First-principles data

r2SCAN on r2SCAN+rVV10 geometries predicts that a freestanding Hf0.5Zr0.5O2 membrane with (001) faces and 6 cation layers, derived from the monoclinic P21/c polymorph (Hf and Zr planes in alternation, 2×1 cell, bare slab, 1 Sr substituted for Hf and 1 O vacancy per 53 Å² cell, dopants at mid-thickness) (remark: not checked against measurements) has a solution energy relative to rock-salt SrO and monoclinic HfO2 of 1.165 eV per Sr.
LDA on r2SCAN+rVV10 geometries predicts that the 6-cation-layer rutile (P42/mnm) TiO2(110) slab in vacuum (2×1 cell, bare, 1 Sr on Ti sites and 1 O vacancy per 38 Å² cell, dopants in the outermost cation layer) (remark: not checked against measurements) has a solution energy (taking up rock-salt SrO and giving off rutile TiO2) of -0.656 eV per Sr and a dopant-induced shift in the vacuum-level step ΔE_vac (dopant side minus far side) of -1.07 eV.
one-shot HSE06 on r2SCAN+rVV10 orbitals and geometries gives a free-standing (111) film of 6 cation layers cut from monoclinic (P21/c) ZrO2 (bare, doped with 1 Sr for Zr and 1 O vacancy per 49 Å² cell, dopants in the second cation layer) (remark: not checked against measurements; includes a lasting rearrangement of the host) a solution energy relative to rock-salt SrO and monoclinic ZrO2 of 0.007 eV per Sr.